formula, symmetry, theory, one-dimensional root-mean-square displacement of gold at 298 K from r2SCAN [Å]
Au4Cd intermetallic, I4/m, "r2SCAN, harmonic", 0.112
AuIn2, Fm-3m, "r2SCAN, harmonic", 0.113